Computed values

We ran DFT-LDA on zinc blende Al0.67Sc0.33N with Zn on 8.33% of the cation sites and Ti on 8.33% of the cation sites (stress-free, one quasi-random Al24Sc16Ti4Zn4N48 cell) (remark: not checked against measurements) and found that its energy relative to the wurtzite phase is 104.4 meV per formula unit.
When one impact of a neutral 35 eV Ar atom on Si3N4 (amorphous, with F and NH, rearranged) (polar angle 0°, aim offset 0.1 Å from the middle of the largest open gap between the top atoms, incoming line 0.24 Å from H (1.7 Å below top) and 0.37 Å from N (2.5 Å below top), 0 K substrate, depths below the host's highest atom, negative above it) is calculated with r2SCAN molecular dynamics (remark: one trajectory, not a mean; a learned potential made the glass), the kinetic energy of the projectile (at 32.4 fs) is 6.24 eV, the kinetic energy of the projectile (at 44.7 fs) is 5.02 eV, the kinetic energy of the projectile (at 80.7 fs) is 0.96 eV, the kinetic energy of the projectile (at 142.8 fs) is 2.43 eV, the kinetic energy of the projectile (at 193.9 fs) is 2.98 eV and the kinetic energy of the projectile (at 227.1 fs) is 3.02 eV.
When Co_i in diamond cubic Si (charge 0, spin 1/2, about D3d symmetry, nucleus: Si with 4 Si at 2.33 to 2.36 Å, 4.49 Å from the atom with the most spin, mean of 6 alike) is calculated with PBEsol on HSE06 geometries (remark: not HSE06's ground state; another electronic state than HSE06's; not a gapped ground state in this method), the net spin on the atom (in its Voronoi cell) is 0.007 electrons.
We ran r2SCAN+rVV10 on polar orthorhombic (Pca21) Hf0.5Zr0.5O2 with Sc on 6.25% of the cation sites and P on 6.25% of the cation sites (stress-free, one quasi-random Hf14Zr14Sc2P2O64 cell) and found that its mean static permittivity (at fixed strain) is 24.4, its static permittivity along the long axis a (at fixed strain) is 22.7, its static permittivity along b (at fixed strain) is 24.3 and its static permittivity along the polar axis c (at fixed strain) is 26.0.
We ran HISS + one-dimensional multiphonon theory with HSE06 coupling on In on Hf's site next to interstitial H in monoclinic HfO2 [P21/c] (net spin 0 μB at charge 0 and 1 μB at charge -1) (remark: one charge is never the lowest (negative U); from an extrapolated curve; such values missed their lab check badly, and real capture can be far faster) and found that its direct multiphonon capture cross-section at 300 K (electron capture at charge 0) is 1.5e-16 cm².
We ran r2SCAN meta-GGA on Co_Hf in ordered Hf0.5Zr0.5O2 [Cmmm] and found that its distance from the Co atom to its nearest neighbour, O (charge +2) is 1.89 Å, its displacement of the Co atom from the lattice site (charge +2) is 0.00 Å, its distance from the Co atom to its nearest neighbour, O (charge 0) is 1.93 Å, its displacement of the Co atom from the lattice site (charge 0) is 0.00 Å, its distance from the Co atom to its nearest neighbour, O (charge -3) is 2.11 Å and its displacement of the Co atom from the lattice site (charge -3) is 0.00 Å.
We ran r2SCAN+rVV10 on Re single atom + V_S(top) + V_S(bottom), nearest pair, in free-standing 1T-PtS2 monolayer (at its landing site) (remark: this method missed its lab check) and found that its distance from the sheet's mid-plane is 1.40 Å.
When the Fe_Ga-S_N associate in wurtzite GaN [P63mc] (charge 0, spin 2, about Cs symmetry, nucleus: Ga with 4 N at 1.91 to 1.97 Å, 3.15 Å from the atom with the most spin, mean of 2 alike) is calculated with DD-PBE0 on HSE06 geometries, the quadrupole coupling eQVzz/h of ⁶⁹Ga is -9.90 MHz and the net spin on the atom (in its Voronoi cell) is 0.009 electrons.
When the second transition state in the aqueous oxidation of the Si-H bond of SiH(SiH3)(OH)-H (a cluster model of silicon) by peracetic acid (3 further explicit waters, etchant at 1 mol/L, multistep oxidation; at this point: 2 H transfers) is calculated with ωB97M-V/SMD//B3LYP-D4, the Si-H Wiberg bond order (bond to the leaving group) is 0.88, the intrinsic atomic orbital charge on the central Si is 0.88 e and the intrinsic atomic orbital charge on the leaving H is -0.19 e.
We ran r2SCAN on HSE06 geometries on the Ga_Si-Mg_Si associate in 4H-CSi (4H polytype, charge 0, spin 3/2, on the hexagonal site of Si and the quasi-cubic site of Si, about Cs symmetry, nucleus: Si with 4 C at 1.86 to 1.88 Å, 3.89 Å from the atom with the most spin, mean of 2 alike) (remark: the isotropic part lacks core polarization) and found that its isotropic ²⁹Si hyperfine coupling a is 8.66 MHz and its axial ²⁹Si hyperfine coupling b (A∥ = a + 2b) is -0.32 MHz.
We ran PBEsol on HSE06 geometries on the Sn_Ge-V_Si associate in zinc-blende Si0.5Ge0.5 (an ordered alloy, charge -1, spin 1/2, about Cs symmetry, nucleus: Ge with 3 Si at 2.40 to 2.46 Å and 1 Sn at 2.94 Å, 3.75 Å from the atom with the most spin) (remark: sensitive to the k-mesh; rough, as it's sensitive to the k-mesh; the isotropic part lacks core polarization) and found that its isotropic ⁷³Ge hyperfine coupling a is 11.1 MHz and its axial ⁷³Ge hyperfine coupling b (A∥ = a + 2b) is 0.60 MHz.
We ran r2SCAN meta-GGA on AlTi [P4/mmm] (CuAu-type (L1₀), relaxed shear in the (110)[1-10] slip system) (remark: run without spin, though a magnetic state lies lower at the highest stress) and found that its strain energy (at 1.4% shear strain) is 0.5 meV/atom, its strain energy (at 3.5% shear strain) is 3.0 meV/atom, its strain energy (at 7% shear strain) is 11.2 meV/atom, its strain energy (at 10.5% shear strain) is 24.6 meV/atom, its strain energy (at 14% shear strain) is 43.4 meV/atom and its strain energy (at 17.5% shear strain) is 67.0 meV/atom.